Calculated properties

Compound; Case; Functional; Remark; Result
TiN(100) (clean surface); "bis(ethylcyclopentadienyl)ruthenium adsorbed on a full inhibitor layer of 1,3-dimethylimidazol-2-ylidene (bound by IMe → C5H7N2* + ½ H2; 3.4 per nm²), less one molecule per cell,, 1.78 nm² periodic slab, gas held at 10 Pa"; transition-state theory on rev-vdW-DF2//r²SCAN+rVV10; "not checked against measurements; with estimated vibrations"; common logarithm of the fraction of sites occupied by the intact molecule at equilibrium at 250 °C, disregarding reactions -7.5
the aqueous equilibrium [Cu(H2O)6]²⁺ + C2H4NO2⁻ ⇌ [Cu(C2H4NO2)(H2O)3]⁺ + 3 H2O; ligand, in any protonation state: acetohydroxamate; LC-ωPBE-D3(BJ)/SMD//B3LYP-D4 with no outer waters; "the same calculation in ωB97M-V/SMD missed its lab check; the method's mean absolute error on like measurements is 8.8 log units"; log stability constant (log₁₀ K) at 25 °C 24.3